Computed values

Ir(CH3C(O)CC(CH3)O)(CO)2 adsorbed on Ir(111) precovered with 5.0 O per nm², supercell area of 1.61 nm² by rev-vdW-DF2 → shortest bond from adsorbate Ir to surface Ir 2.59 Å, shortest bond from adsorbate O to surface Ir 2.06 Å, shortest bond from adsorbate C to surface Ir 2.10 Å, longest C-C bond length within the adsorbate 1.51 Å, longest C-O bond length within the adsorbate 1.28 Å, longest Ir-C bond length within the adsorbate 2.24 Å